TiF (titanium monofluoride) (space group F-43m) (pressure: 10 GPa) was studied in GGA-PBEsol (remark: doubtful: it includes the strain energy of another functional's geometry), where its enthalpy relative to the P42/mmc phase equals 282.4 meV atom⁻¹.